DFT results

HSE06 hybrid DFT gives Fe incorporated on Al or Ga sites at the Al0.5Ga0.5As/GaAs(001) heterojunction interface (1.56×10¹⁴ per cm²) an interface segregation energy with respect to a bulk-like site in GaAs of -0.01 eV, an interface segregation energy with respect to a bulk-like site in Al0.5Ga0.5As of 0.00 eV, an impurity transfer energy from bulk GaAs to bulk Al0.5Ga0.5As of -0.01 eV and a change in the band offsets of Al0.5Ga0.5As relative to GaAs of 0.02 eV. r2SCAN meta-GGA gives Zn in place of Ga at the interface of Pt(001) on GaAs(001) (0.78×10¹⁴ per cm²) (remark: the reference site may not be converged; an idealized interface; this method failed its lab check on Si and Ge) an interface segregation energy with respect to a bulk-like site in GaAs of -0.40 eV. r2SCAN meta-GGA predicts that an interfacial Bi_Ge or Bi_Si defect in the Si0.5Ge0.5/Si(001) heterostructure (0.84×10¹⁴ per cm²) (remark: the alloy is an ordered stand-in) has an interfacial segregation energy (Si bulk reference) of 0.00 eV and an interface segregation energy with respect to a bulk-like site in Si0.5Ge0.5 of -0.04 eV. HSE06 hybrid DFT gives Ge impurity on the Ga site at the Pt(001)/GaN(0001) interface (1.42×10¹⁴ per cm²) (remark: the reference site may not be converged; a lone dopant may differ; an idealized interface; the same calculation in r2SCAN failed its lab check on Si and Ge) an interface segregation energy with respect to a bulk-like site in GaN of -1.82 eV.